r2SCAN run on Ba5Ru2O10 in P63/mmc finished: bulk over shear modulus = 2.43, longitudinal sound speed = 4.67 km/s, transverse sound speed = 2.41 km/s, mean sound speed = 2.70 km/s, Debye temperature = 317 K, minimum lattice thermal conductivity = 0.82 W/(m K)
r2SCAN run on hambergite (Be2(BO3)(OH)) finished: bulk over shear modulus = 1.20, longitudinal sound speed = 8.41 km/s, transverse sound speed = 5.28 km/s, mean sound speed = 5.82 km/s, Debye temperature = 859 K, minimum lattice thermal conductivity = 2.6 W/(m K)
r2SCAN+rVV10 run on C8H8O4W in Aea2 finished: bulk over shear modulus = 2.16, longitudinal sound speed = 2.54 km/s, transverse sound speed = 1.36 km/s, mean sound speed = 1.52 km/s, Debye temperature = 203 K, minimum lattice thermal conductivity = 0.59 W/(m K)
r2SCAN run on Nb4Ir5Sb5 in I-4 finished: bulk over shear modulus = 2.48, longitudinal sound speed = 4.85 km/s, transverse sound speed = 2.48 km/s, mean sound speed = 2.78 km/s, Debye temperature = 299 K, minimum lattice thermal conductivity = 0.72 W/(m K)
r2SCAN run on YRh2PdB in P4/mmm (remark: metallic, and in good metals electrons carry most of the heat) finished: bulk over shear modulus = 2.35, longitudinal sound speed = 5.60 km/s, transverse sound speed = 2.92 km/s, mean sound speed = 3.27 km/s, Debye temperature = 396 K, minimum lattice thermal conductivity = 1.1 W/(m K)
r2SCAN+rVV10 run on In3AsP2 in Cc finished: bulk over shear modulus = 2.09, longitudinal sound speed = 4.66 km/s, transverse sound speed = 2.52 km/s, mean sound speed = 2.81 km/s, Debye temperature = 281 K, minimum lattice thermal conductivity = 0.61 W/(m K)
r2SCAN+rVV10 run on La2Br5 in P21/m finished: bulk over shear modulus = 1.86, longitudinal sound speed = 3.15 km/s, transverse sound speed = 1.76 km/s, mean sound speed = 1.96 km/s, Debye temperature = 184 K, minimum lattice thermal conductivity = 0.37 W/(m K)
r2SCAN run on Ba5(BO3)3Br in C2221 finished: bulk over shear modulus = 3.05, longitudinal sound speed = 4.34 km/s, transverse sound speed = 2.07 km/s, mean sound speed = 2.33 km/s, Debye temperature = 267 K, minimum lattice thermal conductivity = 0.70 W/(m K)